First-principles data

scalar-relativistic PBE0 gives an isolated neutral Mg–Sn atom pair (state: lowest found, energy reference: free atoms) (remark: not checked against measurements) an interaction potential at an internuclear distance of 1.1 Å of 67.77 eV, an interaction potential at an internuclear distance of 1.2 Å of 45.23 eV, an interaction potential at an internuclear distance of 1.3 Å of 31.07 eV, an interaction potential at an internuclear distance of 1.4 Å of 21.72 eV, an interaction potential at an internuclear distance of 1.5 Å of 15.33 eV and an interaction potential at an internuclear distance of 1.6 Å of 10.80 eV.

HSE06-D3(BJ)//r2SCAN+rVV10 gives the etch step (*Si)3Si• + F2(g) → (*Si)3SiF + F(g) (the dangling bond taking F from F2) on Si(111) with a single hydrogen atom chemisorbed on each first-layer silicon atom (A_cell = 1.15 nm²) (remark: not checked against measurements; other bonds change too) a ΔE (separated reactants → separated products) of -4.15 eV, a ΔE_rxn from isolated reactants to adsorbed products (before desorption) of -7.22 eV and a desorption energy E_des of the volatile product of 3.06 eV.

r2SCAN ΔSCF on r2SCAN+rVV10 geometries gives an N atom (bonded to 2 H and C) of intact adsorbed aniline on distorted cubic TaN(100) without adsorbates (surface concentration Γ = 0.65 nm⁻²) (remark: its lab check passed, but had no case like this; the thin slab distorts; the surface is metastable, as it has a lower form; the slab is probably too thin, so it may be 0.4 eV off) a N 1s core-level binding energy (CLBE, Fermi-level reference, aligned to one measured peak) of 400.32 eV, a XPS chemical shift of N 1s from the substrate component of 1.90 eV, an initial-state contribution to the N 1s core-level shift relative to the substrate peak of 0.08 eV and a N 1s final-state shift vs. the substrate line of 1.82 eV.

rev-vdW-DF2//r2SCAN+rVV10 predicts that tetrakis(dimethylamido)molybdenum adsorbed on a-Al2O3 (7.2 OH/nm²) (in-plane cell area 1.11 nm²) (remark: not checked against measurements; a lower, reacted state exists; a structure isn't fully relaxed; one patch of a glass that a learned potential made; the slab has a lower form) has a molecular adsorption energy, E(surface + molecule) − E(surface) − E(molecule) of -1.16 eV.